DFT results

MnCuSrSe3 (P2_1/m), neutral V_Sr, 24-atom cell, from the pure elements / DFT-PBEsol / E_f: 3.73 eV